{"formula": "a parallel bilayer of GaSe-type AlSe on PtSe2 in AbC BccB stacking", "case": "sites lettered from the bottom, anions in capitals, strained to a common lattice", "xc": "HSE06 on r²SCAN+rVV10 geometries", "remark": "not checked against measurements", "calculated band-gap energy [eV]": 1.85}
{"formula": "an α-In2Se3-type monolayer of GaInS2Se (S-Ga-Se-In-S from the bottom)", "case": "relaxed from a polar start, fourfold metal below and sixfold above", "xc": "r²SCAN+rVV10", "remark": "not checked against measurements; another form is lower than the polar one", "calculated band-gap energy [eV]": 0.85}
{"formula": "ZrO2:(Ge,Ce) in the polar Pca2₁ phase, on 6.25% and 6.25% of cation sites respectively", "case": "fully relaxed, single Zr28Ge2Ce2O64 SQS", "xc": "r²SCAN+rVV10", "remark": "not checked against measurements", "calculated band-gap energy (counting any defect levels) [eV]": 2.38}
{"formula": "B3-type AlN with cation-site occupancies of 16.7% Sr and 16.7% Hf", "case": "fully relaxed, single Al32Sr8Hf8N48 SQS", "xc": "DFT (LDA)", "remark": "the same calculation in HSE06 missed its lab check", "calculated band-gap energy (counting any defect levels) [eV]": 1.77}
{"formula": "wurtzite GaN with Ca on 16.7% of the cation sites and Nb on 8.33% of the cation sites", "case": "stress-free, one quasi-random Ga36Ca8Nb4N48 cell, lowest unconstrained path found for polarization reversal in 48 formula units", "xc": "HSE06 on r²SCAN+rVV10 geometries", "calculated band-gap energy (at the transition state) [eV]": 2.46}
{"formula": "perovskite-type BaTiO3 incorporating 1 In on the Ti sublattice and 1 H in the interstices per 8 formula units", "case": "most stable of the configurations tested, unstressed, P1 space group", "xc": "HSE06 on r²SCAN+rVV10 geometries", "remark": "not checked against measurements", "calculated band-gap energy [eV]": 3.93}
{"formula": "antipolar orthorhombic (Pbca) Hf0.5Zr0.5O2 with Lu on 6.25% of the cation sites and compensating vacancies on 1.56% of the O sites", "case": "clamped to the polar phase's (111) plane at +2% biaxial strain, in its own lowest orientation, one quasi-random Hf15Zr15Lu2O63 cell", "xc": "HSE06 on r²SCAN+rVV10 geometries", "remark": "not checked against measurements", "calculated band-gap energy (counting any defect levels) [eV]": 5.16}
{"formula": "layered hexagonal AlN co-doped with 8.33 cat% Be and 8.33 cat% Ti, held flat", "case": "fully relaxed, single Al40Be4Ti4N48 SQS", "xc": "HSE06 on r²SCAN+rVV10 geometries", "remark": "this method missed its lab check", "calculated band-gap energy (counting any defect levels) [eV]": 2.41}
{"formula": "wurtzite ZnO with Si on 2.08% of the cation sites and compensating vacancies on 2.08% of the cation sites", "case": "stress-free, one quasi-random Zn46SiO48 cell, lowest unconstrained path found for polarization reversal in 48 formula units", "xc": "HSE06 on r²SCAN+rVV10 geometries", "calculated band-gap energy (at the transition state) [eV]": 2.53}
{"formula": "Ba+W co-substituted Hf0.5Zr0.5O2 with the tetragonal P42/nmc structure (cation-site fractions: 6.25% Ba, 6.25% W)", "case": "fully relaxed, single Hf14Zr14Ba2W2O64 SQS", "xc": "DFT-r2SCAN", "remark": "not checked against measurements; the tetragonal cell is distorted, and is tetragonal only on average", "calculated band-gap energy (counting any defect levels) [eV]": 3.24}
{"formula": "rock-salt Zn0.67Mg0.33O with 4.17% Zr substitution and 4.17% compensating cation vacancies (both per cation site)", "case": "fully relaxed, single Zn28Mg16Zr2O48 SQS", "xc": "HSE06 on r²SCAN+rVV10 geometries", "remark": "this method missed its lab check", "calculated band-gap energy (counting any defect levels) [eV]": 3.68}
{"formula": "B/Gd co-substituted wurtzite AlN with cation-site fractions of 4.17% B and 4.17% Gd", "case": "fully relaxed, single Al44B2Gd2N48 SQS", "xc": "HSE06 on r²SCAN+rVV10 geometries", "remark": "this method missed its lab check; 4f levels left out", "calculated band-gap energy (counting any defect levels) [eV]": 5.30}